crystal & space group & case & theory & remark & Zr-91 spin-dipolar hyperfine constant A_dip (A∥ = A_iso + 2A_dip) [MHz] \\
\hline
monoclinic zirconia & P2_1/c, no. 14 & Al at the Zr position neighboring Ta at the Zr position (Al_Zr–Ta_Zr), charge +1, spin 1/2, about C1 symmetry, nucleus: Zr with 7 O at 2.04 to 2.31 Å, 2.31 Å from the atom with the most spin & r²SCAN on HSE06 geometries & a lower, rearranged state exists; the isotropic part lacks core polarization; in a test radical the isotropic part was over 25% off the all-electron value & 0.62 \\
HfZrO4 (HZO) & Pc, no. 7 & C at the O position neighboring Si at the Hf position (C_O–Si_Hf), polar orthorhombic phase, Hf and Zr in alternate (001) planes, charge +1, spin 1/2, on the O site with 2 Hf and 1 Zr at a mean 2.11 Å, about C1 symmetry, nucleus: Zr with 7 O at 2.02 to 2.87 Å and 1 C at 2.45 Å, 2.45 Å from the atom with the most spin & PBEsol on HSE06 geometries & the isotropic part lacks core polarization & 0.52 \\